Formula	Symmetry	Theory	Electron effective mass [m_e]
monoclinic ordered In<sub>0.5</sub>Ga<sub>0.5</sub>S	C2/c, #15	r2SCAN	0.30